[MS1] PdTe2 in P-3m1, Cr substituting for Pd, 1 in 9: density of states within about 0.4 eV of the Fermi level = 0.433 states/eV per atom, spin polarisation near the Fermi level = 2.27 %, net spin moment of the cell = 3.023 μB, largest spin moment on one atom = 3.053 μB